HSE06 hybrid DFT run on monoclinic TlBa5I5 (C2/m, No. 12) finished: calculated band gap with spin-orbit coupling = 0.00 eV
HSE06 hybrid DFT run on orthorhombic PtTi6N4 (Cmcm, No. 63) finished: calculated band gap with spin-orbit coupling = 0.00 eV
r2SCAN meta-GGA run on orthorhombic VFe2Pt6 (Fmmm, No. 69) finished: calculated band gap with spin-orbit coupling = 0.00 eV
r2SCAN meta-GGA run on tetragonal Nb5Rh4Pt (P4/mmm, No. 123) finished: calculated band gap with spin-orbit coupling = 0.00 eV
r2SCAN meta-GGA run on Sr4HgTl3 (I4/mmm) finished: calculated band gap with spin-orbit coupling = 0.00 eV
r2SCAN+rVV10 run on tetragonal Ag3SnTe4 (I-42m, No. 121) finished: calculated band gap with spin-orbit coupling = 0.00 eV
r2SCAN meta-GGA run on Pt2BiTe (P-6m2) finished: calculated band gap with spin-orbit coupling = 0.00 eV
HSE06 hybrid DFT run on monoclinic Y3PTe2 (C2/m, No. 12) finished: calculated band gap with spin-orbit coupling = 0.00 eV
r2SCAN+rVV10 run on In5I6 (C2/m) finished: calculated band gap with spin-orbit coupling = 0.00 eV
r2SCAN meta-GGA run on tetragonal La2RhIrB2N2 (P-4m2, No. 115) finished: calculated band gap with spin-orbit coupling = 0.00 eV
r2SCAN meta-GGA run on monoclinic Sr8ZnSn2 (C2/m, No. 12) finished: calculated band gap with spin-orbit coupling = 0.00 eV
r2SCAN meta-GGA run on tetragonal FePd4Au3 (P4/mmm, No. 123) finished: calculated band gap with spin-orbit coupling = 0.00 eV